We ran rev-vdW-DF2//r²SCAN+rVV10 on the reaction Hf(NO3)4 → Hf(NO3)4* (between the inhibitors) at a full inhibitor layer of acetylacetone (enol) (bound by Hacac → C5H7O2* + ½ H2; 2.5 per nm²) on bare (0001) face of ruthenium (lateral cell area: 1.57 nm²) (remark: not checked against measurements; other bonds change too; the inhibitors move aside, over an unknown barrier) and found that its reaction energy (from the separated reactants to the adsorbed products) is -3.27 eV.